Calculated properties

r2SCAN predicts that the B–O complex (BC–OC) in diamond (carbon) (charge -2, C1 symmetry, atom: the defect's O, with 1 C and 1 B as neighbours) has an Einstein frequency along the stiffest axis (all other atoms fixed) of 948 cm-1, a ν̃_E (intermediate-stiffness axis, all other atoms fixed) of 667 cm-1 and an Einstein wavenumber along the softest principal axis (all other atoms fixed) of 418 cm-1.